Simulation summary

orthorhombic NiGe (Pnma), +2% uniaxial strain along [001], other dimensions held | HSE06 | electronic density of states near the Fermi level (within about 0.2 eV): 0.214 states/eV per atom | energy difference ΔE with respect to the unstrained lattice: 3.155 meV per atom | uniaxial normal stress (compression negative): 4.040 GPa
SrRuGe$_3$ (No. 107) | LAK | electronic density of states near the Fermi level (within about 0.2 eV): 0.541 states/eV per atom